r²SCAN+U shifted to the HSE06 gap predicts that rhombohedral MnO₆PdSr₂ (R-3m) has a RI (long-wavelength limit) of 2.55, an electronic part of the relative permittivity (εel) of 6.49, a n at 589 nm of 3.20, a static electronic birefringence of 0.121, a birefringence at 589 nm of 0.244 and a photon energy at which the direct absorption coefficient reaches 1 μm⁻¹ of 2.06 eV.